Computed values

r²SCAN gives defect complex of Al_In and H near the interface of amorphous Al2O3 on amorphous In3GaZn2O8 (2.3 Å into the a-In3GaZn2O8 from interface 1) (remark: one site in one model; not checked against measurements) an Eb(H) referenced to H interstitial 5.3 Å inside a-In3GaZn2O8, bound > 0, EF = EV of a-In3GaZn2O8 of -0.01 eV, a hydrogen binding energy with respect to interstitial H 5.3 Å into amorphous In3GaZn2O8 (positive = bound), Fermi level in the middle of the amorphous In3GaZn2O8 band gap of 0.13 eV and an Eb(H) referenced to H interstitial 5.3 Å inside a-In3GaZn2O8, bound > 0, EF = EC of a-In3GaZn2O8 of 0.13 eV.